crystal	system	functional	remark	result
heavily Al-doped diamond (Fd-3m, doping concentration 1.4 × 10²¹ cm⁻³, 0.781% of C lattice sites)	periodic array of neutral dopants, at the undoped r2SCAN lattice, no spin-orbit coupling	HSE06 on r²SCAN geometries	not checked against measurements; unreliable, as the coarse k-mesh may polarize the carriers falsely; its carriers are neither clearly free nor bound	magnetic moment per impurity atom 1 μB; Al local moment 0.09 μB; spin moment on the atoms adjacent to Al 0.31 μB
InGaZnO4 (R3m) with Ce on 11.1% of the Zn sites (1.4×10²¹ cm⁻³)	crystal with Ga and Zn in separate layers, periodic array of neutral dopants, at the undoped r2SCAN lattice, site symmetry m	DFT (r2SCAN)	not checked against measurements	magnetic moment per impurity atom 0.90 μB
2H-MoS₂ (space group P63/mmc) with F replacing 1% of the S atoms (3.7×10²⁰ cm⁻³)	bulk layered crystal, periodic array of neutral dopants, at the undoped r2SCAN+rVV10 lattice, site symmetry m, no spin-orbit coupling	LAK on r²SCAN+rVV10 geometries	not checked against measurements; another form is close in energy, and other methods may prefer it	magnetic moment per impurity atom 1 μB; F local moment 0.05 μB; spin moment on the atoms adjacent to F 0.92 μB
cubic BN (F-43m) with Zn on 1.56% of the B sites (1.3×10²¹ cm⁻³)	periodic array of neutral dopants, at the undoped r2SCAN lattice, no spin-orbit coupling	HSE06 on r²SCAN geometries	not checked against measurements; unreliable, as the coarse k-mesh may polarize the carriers falsely; its carriers are neither clearly free nor bound	magnetic moment per impurity atom 1 μB; Zn local moment 0.11 μB; spin moment on the atoms adjacent to Zn 0.40 μB
cubic SrTiO₃ (Pm-3m) with Mo at 12.5% of the Ti positions and a dopant density of 2.1 × 10²¹ /cm³	periodic array of neutral dopants, at the undoped r2SCAN lattice, no spin-orbit coupling	HSE06 on r²SCAN geometries	not checked against measurements; unreliable, as the coarse k-mesh may polarize the carriers falsely; its carriers are neither clearly free nor bound	magnetic moment per impurity atom 2 μB; Mo local moment 1.41 μB; spin moment on the atoms adjacent to Mo 0.02 μB
AlN:Ge (P63mc, [Ge] = 1.3×10²¹ cm⁻³, 2.78% of Al sites)	periodic array of neutral dopants, at the undoped r2SCAN lattice, no spin-orbit coupling	LAK on r²SCAN geometries	not checked against measurements	magnetic moment per impurity atom 1 μB; Ge local moment 0.29 μB; spin moment on the atoms adjacent to Ge 0.45 μB
AlAs (space group F-43m) doped with 3.4×10²⁰ cm⁻³ Ge occupying 1.56% of the Al sublattice	periodic array of neutral dopants, at the undoped r2SCAN lattice, no spin-orbit coupling	DFT (r2SCAN)	not checked against measurements	magnetic moment per impurity atom 0.63 μB; Ge local moment 0.10 μB; spin moment on the atoms adjacent to Ge 0.16 μB
2H-MoS₂ (space group P63/mmc) with Br replacing 1.56% of the S atoms (5.8×10²⁰ cm⁻³)	bulk layered crystal, periodic array of neutral dopants, at the undoped r2SCAN+rVV10 lattice, site symmetry m, no spin-orbit coupling	r²SCAN on r²SCAN+rVV10 geometries	not checked against measurements; another form is close in energy, and other methods may prefer it	magnetic moment per impurity atom 0.99 μB; Br local moment 0.06 μB; spin moment on the atoms adjacent to Br 0.81 μB
2H-WS₂ (space group P63/mmc) with Cl replacing 1.56% of the S atoms (5.7×10²⁰ cm⁻³)	bulk layered crystal, periodic array of neutral dopants, at the undoped r2SCAN+rVV10 lattice, site symmetry m, no spin-orbit coupling	TASK on r²SCAN+rVV10 geometries	not checked against measurements; another form is close in energy, and other methods may prefer it	magnetic moment per impurity atom 1 μB; Cl local moment 0.07 μB; spin moment on the atoms adjacent to Cl 0.79 μB
2H-WSe₂ (space group P63/mmc) with Mn replacing 4.17% of the W atoms (6.7×10²⁰ cm⁻³)	bulk layered crystal, periodic array of neutral dopants, at the undoped r2SCAN+rVV10 lattice, site symmetry mm2, no spin-orbit coupling	TASK on r²SCAN+rVV10 geometries	not checked against measurements; another form is close in energy, and other methods may prefer it	magnetic moment per impurity atom 1 μB; Mn local moment 3.01 μB; spin moment on the atoms adjacent to Mn -0.65 μB
Si₃Ge in the P-4m2 structure with 6.25% substitution of Ge by V (7.5×10²⁰ cm⁻³)	ordered alloy, periodic array of neutral dopants, at the undoped r2SCAN lattice, no spin-orbit coupling	DFT (r2SCAN)	not checked against measurements	magnetic moment per impurity atom 1.04 μB; V local moment 1.23 μB; spin moment on the atoms adjacent to V -0.13 μB
Mn-doped Ge (Fd-3m, 6.8×10²⁰ cm⁻³, 1.56 at.% substitutional Mn)	periodic array of neutral dopants, at the undoped r2SCAN lattice, no spin-orbit coupling, conduction band edge taken at L	TASK on r²SCAN geometries	not checked against measurements; its carriers are neither clearly free nor bound	magnetic moment per impurity atom 3.26 μB; Mn local moment 4.02 μB; spin moment on the atoms adjacent to Mn -0.47 μB
2H-MoS2 (P63/mmc) with F on 2.08% of the S sites (7.7×10²⁰ cm⁻³)	bulk layered crystal, periodic array of neutral dopants, at the undoped r2SCAN+rVV10 lattice, site symmetry m, no spin-orbit coupling	r²SCAN on r²SCAN+rVV10 geometries	not checked against measurements; another form is close in energy, and other methods may prefer it	magnetic moment per impurity atom 1 μB; F local moment 0.05 μB; spin moment on the atoms adjacent to F 0.83 μB
2H-WSe₂ (space group P63/mmc) with N replacing 1% of the Se atoms (3.2×10²⁰ cm⁻³)	bulk layered crystal, periodic array of neutral dopants, at the undoped r2SCAN+rVV10 lattice, no spin-orbit coupling	TASK on r²SCAN+rVV10 geometries	not checked against measurements; its carriers are neither clearly free nor bound	magnetic moment per impurity atom 0.81 μB; N local moment 0.13 μB; spin moment on the atoms adjacent to N 0.05 μB
Ti_Ga-substituted α-Ga₂O₃ (R-3c) at an Ti fraction of 1.56% on the Ga site, 6.5×10²⁰ cm⁻³	periodic array of neutral dopants, at the undoped r2SCAN lattice, site symmetry 1, no spin-orbit coupling	LAK on r²SCAN geometries	not checked against measurements; another form is close in energy, and other methods may prefer it	magnetic moment per impurity atom 1 μB; Ti local moment 0.88 μB; spin moment on the atoms adjacent to Ti -0.01 μB
2H-MoS2 (P63/mmc) with Re on 2% of the Mo sites (3.7×10²⁰ cm⁻³)	bulk layered crystal, periodic array of neutral dopants, at the undoped r2SCAN+rVV10 lattice, no spin-orbit coupling	LAK on r²SCAN+rVV10 geometries	not checked against measurements; its carriers are neither clearly free nor bound	magnetic moment per impurity atom 0.72 μB; Re local moment 0.29 μB; spin moment on the atoms adjacent to Re 0.02 μB
2H-MoSe₂ (space group P63/mmc) with Cl replacing 2.08% of the Se atoms (6.7×10²⁰ cm⁻³)	bulk layered crystal, periodic array of neutral dopants, at the undoped r2SCAN+rVV10 lattice, site symmetry 3m, no spin-orbit coupling	r²SCAN on r²SCAN+rVV10 geometries	not checked against measurements; another form is close in energy, and other methods may prefer it	magnetic moment per impurity atom 0.61 μB; Cl local moment 0.02 μB; spin moment on the atoms adjacent to Cl 0.50 μB
GaN:Hg (P63mc, [Hg] = 1.2×10²¹ cm⁻³, 2.78% of Ga sites)	periodic array of neutral dopants, at the undoped r2SCAN lattice, no spin-orbit coupling	LAK on r²SCAN geometries	not checked against measurements; its carriers are neither clearly free nor bound	magnetic moment per impurity atom 1 μB; Hg local moment 0.08 μB; spin moment on the atoms adjacent to Hg 0.50 μB
SiGe (F-43m) with Mn on 6.25% of the Ge sites (1.5×10²¹ cm⁻³)	ordered alloy, periodic array of neutral dopants, at the undoped r2SCAN lattice, no spin-orbit coupling	TASK on r²SCAN geometries	not checked against measurements; its carriers are neither clearly free nor bound	magnetic moment per impurity atom 3 μB; Mn local moment 3.76 μB; spin moment on the atoms adjacent to Mn -0.45 μB
Mo-doped MgZnO₂ (Pmc2₁), 6.25% Mo_Mg, 1.3×10²¹ cm⁻³	ordered alloy, periodic array of neutral dopants, at the undoped r2SCAN lattice, site symmetry 1, no spin-orbit coupling	HSE06 on r²SCAN geometries	not checked against measurements; another form is close in energy, and other methods may prefer it; unreliable, as the coarse k-mesh may polarize the carriers falsely	magnetic moment per impurity atom 3.02 μB; Mo local moment 2.41 μB; spin moment on the atoms adjacent to Mo 0.19 μB
Zn₂SnO₄ (P₄₁₂₂):Mo_Zn 6.25%, 1.5×10²¹ cm⁻³	periodic array of neutral dopants, site beside 6 O, at the undoped r2SCAN lattice, no spin-orbit coupling	LAK on r²SCAN geometries	not checked against measurements	magnetic moment per impurity atom 3.02 μB; Mo local moment 2.53 μB; spin moment on the atoms adjacent to Mo 0.14 μB
bulk GaSb (F-43m) in which C substitutes for 6.25% of the Ga (N_C = 1.1×10²¹ cm⁻³)	periodic array of neutral dopants, at the undoped r2SCAN+rVV10 lattice, no spin-orbit coupling	LAK on r²SCAN geometries	not checked against measurements; its carriers are neither clearly free nor bound	magnetic moment per impurity atom 0.22 μB; C local moment 0.02 μB; spin moment on the atoms adjacent to C 0.08 μB
beta-Ga₂O₃ (C2/m) containing 1.6×10²¹ tellurium atoms per cubic centimeter in place of 4.17% of its gallium atoms	periodic array of neutral dopants, site beside 6 O, at the undoped r2SCAN lattice, site symmetry m, no spin-orbit coupling	LAK on r²SCAN geometries	not checked against measurements; another form is close in energy, and other methods may prefer it	magnetic moment per impurity atom 1 μB; Te local moment 0.50 μB; spin moment on the atoms adjacent to Te 0.27 μB
rutile GeO2 (P42/mnm) with W on 6.25% of the Ge sites (2.2×10²¹ cm⁻³)	periodic array of neutral dopants, at the undoped r2SCAN lattice, site symmetry mmm, no spin-orbit coupling	TASK on r²SCAN geometries	not checked against measurements; another form is close in energy, and other methods may prefer it	magnetic moment per impurity atom 2 μB; W local moment 1.65 μB; spin moment on the atoms adjacent to W -0.08 μB
Nb_Ga-substituted α-Ga₂O₃ (R-3c) at an Nb fraction of 1.56% on the Ga site, 6.5×10²⁰ cm⁻³	periodic array of neutral dopants, at the undoped r2SCAN lattice, no spin-orbit coupling	TASK on r²SCAN geometries	not checked against measurements	magnetic moment per impurity atom 1.98 μB; Nb local moment 1.57 μB; spin moment on the atoms adjacent to Nb -0.04 μB
SiGe (F-43m) with Cd on 1.56% of the Ge sites (3.7×10²⁰ cm⁻³)	ordered alloy, periodic array of neutral dopants, at the undoped r2SCAN lattice, no spin-orbit coupling	TASK on r²SCAN geometries	not checked against measurements; its carriers are neither clearly free nor bound	magnetic moment per impurity atom 0.36 μB; Cd local moment 0.04 μB; spin moment on the atoms adjacent to Cd 0.07 μB
bulk GaP (F-43m) in which O substitutes for 6.25% of the P (N_O = 1.5×10²¹ cm⁻³)	periodic array of neutral dopants, at the undoped r2SCAN lattice, no spin-orbit coupling	HSE06 on r²SCAN geometries	not checked against measurements	magnetic moment per impurity atom 0.50 μB; O local moment 0.01 μB; spin moment on the atoms adjacent to O 0.12 μB